Simulation summary

At the r2SCAN+rVV10 level, C12H22O4 in P-1 shows a heat of formation of -0.3 eV per atom. According to r²SCAN, Mg4PdCu2 in R-3m has a plasma frequency of 6.22 eV, a √⟨v_F²⟩ of 8.27 ×10⁵ m/s, a resistivity–mean free path product (ρλ) of 11.1 ×10⁻¹⁶ Ω m², a minimum plasma frequency of 5.47 eV, a maximum plasma frequency of 6.57 eV and a ρ_0λ along the best axis of 10.4 ×10⁻¹⁶ Ω m².